DFT results

compound & symmetry & case & functional & result \\
\hline
Be$_2$GeS$_4$ & I$\bar{4}$2m & temperature: 300 & r2SCAN+rVV10 & lattice contribution to the thermal conductivity at 300 K, maximized over direction (Boltzmann equation, r2SCAN functional) 29.64 W/(m K); lattice contribution to the thermal conductivity at 300 K (directional average, single isotope per element, r2SCAN + BTE) 26.49 W/(m K); τ$_{4ph}$⁻¹/τ$_{tot}$⁻¹ for heat-carrying modes (r2SCAN-BTE, T = 300 K) 3.4 %; Λ at κ$_{cum}$/κ$_L$ = 0.5 (r2SCAN phonon BTE, 300 K) 135.5 nm; r2SCAN phonon thermal conductivity in the a direction at 300 K from Boltzmann transport theory 22.23 W/(m K); component of the lattice thermal conductivity tensor along b at 300 K (DFT-r2SCAN, BTE) 22.23 W/(m K) \\
Sc3MgZr4VTc15 & P3m1 & spin-orbit: if heavy & linear response in r2SCAN & r2SCAN e-ph coupling parameter λ (incl. SOC correction, if any) 0.94 \\
Al2AsLiS2 & I-4m2 & - & DD-RSH-CAM with spin-orbit coupling & calculated bandgap energy 3.3 eV \\
Cs$_3$F$_6$Nb$_2$O$_6$Ta & Pc & - & r2SCAN & net spin moment 0.0 μB/atom \\